DFT results

| crystal | symmetry | theory | remark | energy of mixing from Ba2BiTaO6 and Sr2BiTaO6 in the R-3 structure [meV/atom] |
|---|---|---|---|---|
| TaBiSrBaO₆ | No. 146 | HSE06 | doubtful: it includes the strain energy of another functional's geometry | 3.394 |